First-principles data

reaction Al(C2H5)3Cl* + TiCpCl2* → Ti(C2H5)CpCl2* + Al(C2H5)2Cl* on Al-terminated Al3Ti(110) | harmonic transition-state theory on optB88-vdW//rev-vdW-DF2 (remark: the same calculation in rev-vdW-DF2 missed its lab check on barriers; only an estimate, as no saddle converged) | lg(k$_f$/s⁻¹) at 200 °C, site-normalised, unit coverages -5.1 | lg(k$_f$/s⁻¹) at 300 °C, site-normalised, unit coverages -2.1 | lg(k$_f$/s⁻¹) at 400 °C, site-normalised, unit coverages 0.0
the reaction Al(N(CH3)2)(C2H5)* → Al(C2H5)* + N(CH3)2* on Al-terminated D023-ZrAl3(110) | r2SCAN+rVV10//rev-vdW-DF2 (remark: this method puts whole depositions too far uphill) | reaction energy with each species adsorbed separately -0.17 eV
amorphous mixed oxide of indium, gallium and zinc in the atomic proportions 2:1:2, 91 O atoms, defect-free, quenched sample 7 | r2SCAN meta-GGA (remark: not checked against measurements; a learned potential made the glass) | initial-state σ(ΔE$_B$) of O 1s across atoms 0.36 eV | most negative initial-state O 1s XPS chemical shift from the mean binding energy -0.77 eV | maximum initial-state O 1s binding-energy shift relative to the mean over these atoms 0.90 eV
BH$_3$* → BH$_2$* + H* on Ir(111) precovered with 1.9 hfac nm⁻², 1.61 nm² cell, hfac: hexafluoroacetylacetonate | r2SCAN+rVV10//rev-vdW-DF2 (remark: the same calculation in rev-vdW-DF2 missed its lab check on clean surfaces' barriers; no saddle was found on the path) | peak energy of the proposed reaction pathway with respect to the adsorbed reactant 0.21 eV | height of the proposed path's energy maximum above the individually adsorbed products 0.16 eV
perovskite BaTiO$_3$ with 2 Gd substituting for Ba and 1 Ba vacancy per 8 formula units, lowest arrangement found, stress-free, space group P4mm, pseudocubic axes a ≤ b ≤ c | DFT (PBEsol) (remark: not checked against measurements; functionals give different forms of the perovskite cell; includes local shifts around the defects) | avg. Ti polar shift ∥ a 0.000 Å | average b-axis polar displacement of titanium atoms 0.000 Å | site-averaged Ti polar displacement δ$_c$ 0.292 Å
the aqueous cleavage of the Si-As bond of SiH2(OH)-AsH2 (a cluster model of arsenic-doped silicon) by water (helped by H3PO4), 3 further explicit waters, etchant at 1 mol/L, direct path with no adduct | LC-ωPBE-D3(BJ)/SMD//B3LYP-D4 (remark: this method missed its lab check; the change with temperature is unreliable) | common logarithm of the transition-state theory (TST) rate per bond per second in 1 molar etchant at 80 °C 1.3 | common logarithm of the transition-state theory (TST) rate per bond per second in 1 molar etchant at 160 °C 1.6
rutile SnO2 [P42/mnm], In on Sn's site next to In on Sn's site, in its lowest form at each charge | HSEsol (remark: not checked against measurements) | relaxation volume in charge state -1 with the Fermi level at the valence band maximum 9.4 Å³ | V$_{rel}$ (q = -1, E$_F$ = CBM) 0.8 Å³
antipolar orthorhombic (Pbca) Hf0.5Zr0.5O2 with Ti on 12.5% of the cation sites, clamped to the polar phase's (111) plane at 0% biaxial strain, in its own lowest orientation, one quasi-random Hf14Zr14Ti4O64 cell | r2SCAN+rVV10 | average Bader charge of Ti 2.36 e | average Bader charge of Hf 2.73 e | average Bader charge of Zr 2.69 e | average Bader charge of O -1.33 e
rearranged form of bare monoclinic HfO2(001), then modified (O replaced by 2 Cl: 2.8 per nm²), recoil ejection of HfCl from the surface, kick along the outward normal to the group HfCl as a whole with ligands that it shared with its neighbours, which has 4 Hf-O, 1 Hf-Cl and 1 Cl-Hf bonds to the surface and whose Hf lies 3.39 Å below the highest atom, 1.06 nm² cell at 0 K, one trajectory after a recoil of 17.78 eV | r2SCAN molecular dynamics (remark: may be off, as the trajectory didn't conserve energy well) | increase in potential energy at t = 14.46 fs 2.31 eV | increase in potential energy at t = 27.07 fs 4.79 eV | increase in potential energy at t = 44.39 fs 6.73 eV | increase in potential energy at t = 65.39 fs 8.85 eV | increase in potential energy at t = 86.39 fs 10.36 eV | increase in potential energy at t = 112.9 fs 10.61 eV
oxygen interstitial close to the amorphous HfO$_2$/amorphous In$_2$O$_3$ interface, 6.8 Å into the amorphous In2O3 from interface 1, bonded to 1 In + 2 O at charge +2, bonded to 4 In at charge -2 | HISS (remark: one site in one model; one charge is only metastable; the glass itself may hold the carrier; includes a wider rearrangement of the stack; the defect moves or rebonds away from this site; not converged with the cell's size; its depth differs with its charge; the same calculation in HSE06 missed its lab check) | defect level (0/-1) above E$_V$ of a-In$_2$O$_3$ 3.51 eV
SiH$_3$CH$_3$ on Si-terminated TaSi$_2$(10-12) with a preadsorbed CH$_3$ density of 7.9 × 10¹⁴ cm⁻², 1.53 nm² cell | rev-vdW-DF2 (remark: the surface itself rearranges; the layer rearranges into a lower form than its reference; an adsorbed state may be short-lived) | shortest Si–Ta bond length between adsorbate and surface 2.73 Å | shortest H–Ta bond length between adsorbate and surface 1.83 Å | r(C–H) within the adsorbate 1.10 Å | r(C–Si) within the adsorbate 1.91 Å | maximum Si–H bond distance in the adsorbate 1.87 Å
amorphous indium-zinc oxide (1:3 In:Zn), O atom (bonded to 3 Zn; 3.10 Å from the defect) at an O vacancy with one H 3.4 Å away (charge -1; as H on metal; the missing O was bonded to 4 Zn; the metals nearest to the vacant site are In at 1.8 Å, Zn at 1.9 Å, Zn at 1.9 Å, Zn at 2.7 Å and Zn at 3.1 Å) | HSE06 on r2SCAN geometries (remark: such values missed their lab check; a learned potential made the glass; it may ionize in a larger cell; metals trap two of the electrons, and in HSE06 such forms are almost never as stable as charge +1) | nuclear quadrupole coupling constant C_Q of ¹⁷O 3.68 MHz
Ge(110), with one H on each top Ge atom, etch step (*Ge)(*GeH)2Ge• + Br2(g) → (*Ge)(*GeH)2GeBr + Br(g) (the dangling bond taking Br from Br2), 1.36 nm² cell | r2SCAN+rVV10 (remark: this method missed its lab check on barriers; no saddle was found; semilocal DFT tends to lower or remove radicals' barriers; the barrier from the intact adsorbed state is unknown) | activation energy E$_a$ referenced to the path's starting point 0.00 eV | overall reaction barrier, taken as the greatest climb from any state to a later one on the energy profile including desorption 0.66 eV
reaction of SiFI3 with HI to form SiI4 and HF in the gas phase | transition-state theory with Eckart tunneling on ωB97M-V//ωB97X-D3(BJ) (remark: this method missed its lab check on rates) | log10(k$_∞$/k$_{coll}$) at 100 °C -30.2 | log10(k$_∞$/k$_{coll}$) at 200 °C -24.6 | log10(k$_∞$/k$_{coll}$) at 300 °C -21.0 | log10(k$_∞$/k$_{coll}$) at 400 °C -18.5
amorphous mixed oxide of indium, gallium and zinc in the atomic proportions 1:2:1, O atom (bonded to 1 In, 2 Ga and 1 Zn; 3.43 Å from the defect) at interstitial H (charge +1; as a hydroxyl; nearest metals Ga at 2.3 Å, In at 2.6 Å, Ga at 2.8 Å, Ga at 2.8 Å and Ga at 2.9 Å) | r2SCAN meta-GGA (remark: such values missed their lab check; a learned potential made the glass) | nuclear quadrupole coupling constant C_Q of ¹⁷O 2.19 MHz | quadrupolar asymmetry 0.49
bare α-quartz SiO$_2$(0001) reconstructed with surface Si-O-Si bridges, band of the umbrella of CH3 bonded to Si (3 modes per cell) at the reacting site after the step SiMe3(NMe2) → SiMe3* + NMe2*, 1.4 nm² cell | r2SCAN+rVV10 (remark: such values missed their lab check in r2SCAN+rVV10; the product may have lower forms) | harmonic band position averaged over modes with intensities as weights 1265 1/cm | harmonic frequency with H replaced by D 1007 1/cm
amorphous indium-gallium oxide (3:1 In:Ga), In atom (with a share of the trapped electrons; neighbours O at 2.13, 2.18, 2.21 and 2.23 Å; nearest metal In at 2.81 Å; 3.61 Å from the defect) at an O vacancy holding one H (charge -1; as H on metal; the missing O was bonded to 4 In; nearest metals In at 2.0 Å, In at 2.3 Å, In at 2.3 Å, In at 2.3 Å and In at 3.6 Å) | HSE06 ΔSCF on r2SCAN geometries (remark: not checked against measurements; a learned potential made the glass; it may ionize in a larger cell; metals trap two of the electrons, and in HSE06 such forms are almost never as stable as charge +1; without the cell's charged background, about 0.2 eV higher per unit of positive charge) | In 3d core-level binding energy shift relative to the In average in the defect-free film -0.65 eV
amorphous indium-gallium oxide (1:1 In:Ga), O atom (bonded to 1 In and 2 Ga at 1.84 to 2.18 Å) (the lower in coupling of 2 such), defect-free, quenched sample 7 | HSE06 on r2SCAN geometries (remark: such values missed their lab check; a learned potential made the glass) | nuclear quadrupole coupling constant C_Q of ¹⁷O 4.89 MHz
gaseous LaCl3(CO), name: carbonyltrichlorolanthanum | B2GP-PLYP-D3(BJ)//ωB97X-D3(BJ) (remark: not checked against measurements) | ionisation energy (vertical) 10.83 eV | adiabatic IP 9.99 eV | electron affinity at the fixed neutral geometry 0.58 eV | adiabatic electron affinity (EA_a) 1.76 eV | anion VDE 2.46 eV
one carbon atom introduced into the amorphous TaC structure, mean over cells, at the most stable site | r2SCAN meta-GGA (remark: a most stable site has a host atom moved to another place, and a lower one may have been missed; a learned potential made the glass) | nearest-neighbour distance of C 2.10 Å | coordination number of C 5
GeH$_4$ adsorbed on CH$_3$-terminated Si(111), with one CH$_3$ on each top Si atom, coverage 0.87 per nm², intact | HSE06-D3//r2SCAN+rVV10 (remark: not checked against measurements) | adsorption energy, negative when adsorption is favourable -0.19 eV
Mo/1T-ZrS$_2$ monolayer (single adatom) | rev-vdW-DF2 (remark: the same calculation in r2SCAN+rVV10 missed its lab check on metal adatoms) | E$_b$ of the adatom relative to the free atom (negative = bound) -4.575 eV
MoP [#187], WC-type structure, in shear on (0001) along [2-1-10], other stresses relaxed | r2SCAN meta-GGA (remark: past the first instability in r2SCAN) | shear-induced dilatation at 24.5% shear strain 4.6 % | shear-induced dilatation at 28% shear strain 5.6 % | shear-induced dilatation at 31.5% shear strain 6.7 %
Pt [#225], step edge parallel to [011] between (100) terraces, unreconstructed, one layer high | r2SCAN+rVV10 on rescaled PBEsol geometries (remark: not checked against measurements; not converged with the slab's thickness or the k-mesh; fitted to a few narrow terraces) | inverse-square step repulsion constant A (A/w² contribution to the step energy per length at separation w) 747 meV Å
one Zn atom on suspended single-layer 1H-MoTe$_2$ with one O substituting for Te on the upper side, where it lands from above, in a periodic sheet of 63 atoms | HSE06+rVV10 on r2SCAN+rVV10 geometries | highest occupied level relative to vacuum on the atom side -5.38 eV | lowest unoccupied molecular orbital (LUMO) energy with respect to the vacuum on the atom's side of the sheet -3.95 eV
BPSG (Si$_{28}$B$_6$P$_4$O$_{75}$ model, Si:B:P = 14:3:2), reaction P-O + H2S → P-SH + H-O of one molecule with one P-O bond, at one 1.59 Å bond picked as typical, with the attacked P bonded to 4 O, and the leaving O to 1 P and 1 Si at an angle of 129° to the bond | rev-vdW-DF2 on r2SCAN+rVV10 geometries (remark: not checked against measurements; the glass is a bond-switching model) | pre-reactive complex energy relative to the separated reactants (free molecule and empty glass) 0.48 eV
amorphous Si3N4 with 4.3 F and 4.3 NH per nm², etch step (*N)2(*NH)SiF + F2(g) → (*N)2SiF2···*NHF (F2 adding across the Si-N back bond (to *NH)), at the Si that starts bonded to F at 1.59, N at 1.69, N at 1.80 and N at 1.84 Å, 1.16 nm² cell | r2SCAN+rVV10 (remark: one patch of a glass that a learned potential made; one site of one small amorphous model; the surface is metastable, as it has a lower form) | highest occupied orbital energy of the initial slab on the absolute vacuum scale -6.24 eV | lowest unoccupied orbital energy of the initial slab on the absolute vacuum scale -2.20 eV
bare cubic TaN(100), distorted, surface Ta atom (bonded to H and 5 N; 0.6 Å below the adsorbate-free surface's top heavy atom; one of 3 alike) beside reacted SiH3Cl (split into SiH2 (on N and Ta), H (on Ta) and Cl (on Ta)), coverage 0.65 per nm² | PBEsol ΔSCF on r2SCAN+rVV10 geometries (remark: its lab check passed, but had no case like this; the thin slab distorts; the surface is metastable, as it has a lower form; the slab is probably too thin, so it may be 0.4 eV off; other products may be lower) | ΔBE(Ta 4f7/2) vs. the substrate peak -0.34 eV
pristine Cu(111), C atom (bonded to 2 H and 2 C; one of 2 alike) of intact adsorbed (di-sec-butylamino)silane, coverage 1.14 per nm² | PBEsol ΔSCF on r2SCAN+rVV10 geometries (remark: its lab check passed, but had no case like this) | C 1s core-level binding energy (CLBE, Fermi-level reference, aligned to one measured peak) 284.60 eV
pristine Co(0001), N atom (in C2H6N; bonded to 2 C, and to 2 Co of the surface) of the adsorbed product of the step Ti(NMe2)4 → Ti(NMe2)3* + NMe2*, coverage 1.19 per nm² | PBEsol ΔSCF on r2SCAN+rVV10 geometries (remark: not checked against measurements; the product may have lower forms) | N 1s BE shift vs. N bonded to 2 C and Ti in Ti(NMe2)4(g) (adsorbate-free surface WF added) 0.35 eV
amorphous mixed oxide of indium, gallium and zinc in the atomic proportions 3:2:1, O atom (bonded to 1 In, 2 Ga and 1 Zn; 2.81 Å from the defect) at interstitial H (charge -1; as H on metal; nearest metals In at 1.8 Å, Zn at 2.1 Å, Ga at 2.7 Å, Zn at 3.1 Å and Ga at 3.5 Å) | r2SCAN meta-GGA (remark: such values missed their lab check; a learned potential made the glass; usually not the lowest form at this charge) | nuclear quadrupole coupling constant C_Q of ¹⁷O -2.99 MHz | quadrupolar asymmetry 0.69
HCl/anatase-TiO$_2$(001) (coverage 1.6 nm⁻², clean starting surface), 1.28 nm² cell | r2SCAN+rVV10 (remark: a rebuilt layer, which a real surface needn't reach; from a provisional projection; the starting surface has a lower form) | arithmetic mean of the H-O ICOHP over added H atoms bonded to 1 O -9.24 eV | mean hydrogen–oxygen bond order (ICOBI) for added hydrogen bound to 1 O 0.70